Formula; Space group; Case; Functional; Result
(10-11) Cs6OBr4 surface; R-3c, rhombohedral; -; r²SCAN+rVV10; surface energy 0.25 J/m2
Nb5Se2; I4/mmm, tetragonal; scheme: MBD-FI, parts: layers; the tool for HSE06 with many-body dispersion; exfoliation energy in HSE06 without a dispersion term 0.8 meV/Å²
Hf3Ta2Ge3C; P63/mcm; (0001) surface, slab: large; r2SCAN; adsorption energy of F by r2SCAN -2.53 eV
chalcopyrite copper aluminum ditelluride; -; -; r2SCAN; "elongation of the equilibrium shape 1.22; flatness of the equilibrium shape 1; share of the equilibrium shape on its main form of face 41 %; mean surface energy of the equilibrium shape 0.42 J/m²; formation energy of a 5 nm particle -0.330 eV per atom; sphericity of the equilibrium shape 0.92"